[CCSD(T)//ωB97X-D3(BJ)] gas-phase dissociation Te(NEt2)(OH) → Te(OH) + NEt2 (remark: not checked against measurements): bond strength (BDE, 0 K) = 2.04 eV
[PBE0-D3(BJ)//ωB97X-D3(BJ)] the gas-phase dissociation ScCl3(PMe3) → ScCl2(PMe3) + Cl (remark: not checked against measurements): bond strength (BDE, 0 K) = 5.38 eV
[CCSD(T)//ωB97X-D3(BJ)] SnCl4(PH3) → SnCl4 + PH3 (gas phase) (remark: not checked against measurements): bond strength (BDE, 0 K) = 0.04 eV
[PBE0-D3(BJ)//ωB97X-D3(BJ)] gas-phase dissociation PCl2(hmds) → PCl(hmds) + Cl, hmds: bis(trimethylsilyl)amido (remark: not checked against measurements): bond strength (BDE, 0 K) = 3.35 eV
[ωB97M-V//ωB97X-D3(BJ)] the gas-phase dissociation SeMe(NHtBu) → Se(NHtBu) + CH3 (remark: not checked against measurements): bond strength (BDE, 0 K) = 2.26 eV
[PBE0-D3(BJ)//ωB97X-D3(BJ)] gas-phase dissociation SiF3(iPr-amd) → SiF2(iPr-amd) + F, iPr-amd: N,N'-diisopropylacetamidinato (remark: not checked against measurements): bond strength (BDE, 0 K) = 6.65 eV
[B2GP-PLYP-D3(BJ)//ωB97X-D3(BJ)] gas-phase dissociation Si(GeH3)(NMe2)3 → Si(NMe2)3 + GeH3 (remark: not checked against measurements): bond strength (BDE, 0 K) = 3.27 eV
[PBE0-D3(BJ)//ωB97X-D3(BJ)] gas-phase dissociation MgCp(tBu) → Mg(tBu) + Cp (remark: not checked against measurements): bond strength (BDE, 0 K) = 3.40 eV
[r2SCAN-D4//ωB97X-D3(BJ)] gas-phase dissociation Ni(CO)2(NCMe) → Ni(CO)(NCMe) + CO, NCMe: acetonitrile (remark: not checked against measurements): bond strength (BDE, 0 K) = 1.65 eV
[PBE0-D3(BJ)//ωB97X-D3(BJ)] gas-phase dissociation MnCp(CO)2(NH3) → MnCp(CO)(NH3) + CO (remark: not checked against measurements; the double hybrid and the other functionals disagree; a ground state's spin is unsure): bond strength (BDE, 0 K) = 1.57 eV
[r2SCAN-D4//ωB97X-D3(BJ)] Mn(SiH3)(CO)4 → Mn(CO)4 + SiH3 (gas phase) (remark: not checked against measurements; a ground state's spin is unsure): bond strength (BDE, 0 K) = 2.43 eV
[PBE0-D3(BJ)//ωB97X-D3(BJ)] gas-phase dissociation CoCp(CO)(thf) → CoCp(thf) + CO, thf: tetrahydrofuran (remark: not checked against measurements; a ground state's spin is unsure): bond strength (BDE, 0 K) = 1.49 eV
[PBE0-D3(BJ)//ωB97X-D3(BJ)] gas-phase dissociation MgCp(SiMe3) → MgCp + SiMe3 (remark: not checked against measurements): bond strength (BDE, 0 K) = 2.35 eV
[r2SCAN-D4//ωB97X-D3(BJ)] gas-phase dissociation Hf(NMe2)3(O2CH) → Hf(NMe2)2(O2CH) + NMe2 (remark: not checked against measurements): bond strength (BDE, 0 K) = 3.97 eV
[B2GP-PLYP-D3(BJ)//ωB97X-D3(BJ)] gas-phase dissociation Ni(OH)(dmamp) → Ni(dmamp) + OH, dmamp: 1-dimethylamino-2-methyl-2-propoxo (remark: not checked against measurements; spin-contaminated; an electronic state is unsure): bond strength (BDE, 0 K) = 4.82 eV
[r2SCAN-D4//ωB97X-D3(BJ)] SeH(NiPr2) → SeH + NiPr2 (gas phase) (remark: not checked against measurements): bond strength (BDE, 0 K) = 1.71 eV
[B2GP-PLYP-D3(BJ)//ωB97X-D3(BJ)] the gas-phase dissociation NbF4(NHtBu) → NbF4 + NHtBu (remark: not checked against measurements): bond strength (BDE, 0 K) = 3.48 eV
[CCSD(T)//ωB97X-D3(BJ)] ZrF4(PH3) → ZrF4 + PH3 (gas phase) (remark: not checked against measurements): bond strength (BDE, 0 K) = 0.39 eV
[B2GP-PLYP-D3(BJ)//ωB97X-D3(BJ)] gas-phase dissociation CoCp(CO)(NMe3) → CoCp(NMe3) + CO (remark: not checked against measurements; a ground state's spin is unsure; spin-contaminated): bond strength (BDE, 0 K) = 0.56 eV
[PBE0-D3(BJ)//ωB97X-D3(BJ)] gas-phase dissociation InCp3 → InCp2 + Cp (remark: not checked against measurements): bond strength (BDE, 0 K) = 2.02 eV
[CCSD(T)//ωB97X-D3(BJ)] gas-phase dissociation ScCl3(NHMe2) → ScCl3 + HNMe2 (remark: not checked against measurements): bond strength (BDE, 0 K) = 1.96 eV
[ωB97M-V//ωB97X-D3(BJ)] gas-phase dissociation Hf(NHtBu)(OMe)3 → Hf(NHtBu)(OMe)2 + OCH3 (remark: not checked against measurements): bond strength (BDE, 0 K) = 5.14 eV
[CCSD(T)//ωB97X-D3(BJ)] gas-phase dissociation MgCl(OtBu) → MgCl + OtBu (remark: not checked against measurements): bond strength (BDE, 0 K) = 4.29 eV
[ωB97M-V//ωB97X-D3(BJ)] gas-phase dissociation LaCp2H → LaCpH + Cp (remark: not checked against measurements): bond strength (BDE, 0 K) = 4.47 eV